Computed values

Task: estimate the DFT (PBE) result for a 2D sheet of Ti2ZrSe6.
Answer: density of states at the Fermi level 0.302 states/eV per atom

As measured, TiN (Fm-3m) has a formation enthalpy of -337.86 kJ/mol (298 K).
Q: What does PET-OMat-S (machine-learned potential) give for TiN (space group F-43m)?
A: The energy of formation is -1.49 eV per atom.

Q: What does DFT (PBE) give for Na2Zn (space group I4/mcm)?
A: The volume is 27.3 Å³ per atom.

Q: What does GW (G0W0 from PBE) give for wurtzite SnC?
A: The calculated smallest direct gap is 1.339 eV.

Q: What does DFT (PBEsol) give for Sc2InAlN4 (space group P4/mmm)?
A: The lowest optical phonon at the zone centre (negative if imaginary) is -59.68 cm⁻¹.

Q: What does MACE-MPA-0 (machine-learned potential) give for HfSi7C8 (space group P3m1)?
A: The volume is 11.3 Å³ per atom.

Task: estimate the rev-vdW-DF2 result for hP12-WB2 (space group P63/mmc) (remark: doubtful: it includes the strain energy of another functional's geometry).
Answer: energy of formation -0.34 eV per atom

Q: What does DFT (PBE) give for CrFePd2P2 (space group P-62m)?
A: The volume is 13.8 Å³ per atom.

Q: What does HSE06@PBE give for CdZn2Se3 (space group P3m1)?
A: The calculated smallest direct gap is 1.737 eV.

Task: estimate the B3PW91 result for PbSiI6 (space group C2).
Answer: calculated smallest direct gap 1.931 eV

Task: estimate the SevenNet-0 (machine-learned potential) result for ordered PbS0.75Se0.25 (space group P4/mmm).
Answer: volume 27.9 Å³ per atom

Task: estimate the DFT (PBEsol) result for ScBN2 (space group I41/amd) (at 5 GPa).
Answer: enthalpy relative to the P3m1 structure -86.81 meV/atom

Task: estimate the DFT (PBE) result for FePtPdNi (space group Pmmm) (+2% uniaxial strain along [001], other dimensions held).
Answer: mean distance to the nearest neighbour 2.663 Å, shortest distance from Pd to its first shell of neighbours 2.663 Å and longest distance from Pd to its first shell of neighbours 2.754 Å

Task: estimate the vdW-DF-cx result for K2PdF4 (space group I4/mmm) (on the lattice of K2NiF4).
Answer: density of states within about 0.2 eV of the Fermi level 0.255 states/eV per atom

Task: estimate the DFT (PBE) result for PtNiAlAs (space group Pmn21).
Answer: lattice constant a 3.703 Å, lattice constant b 5.554 Å, lattice constant c 5.914 Å, density 9.712 g/cm³ and mean distance to the nearest neighbour 2.464 Å

Task: estimate the PBE+U result for Rb2Co3CrF12 (space group C2/m).
Answer: energy of formation -2.69 eV per atom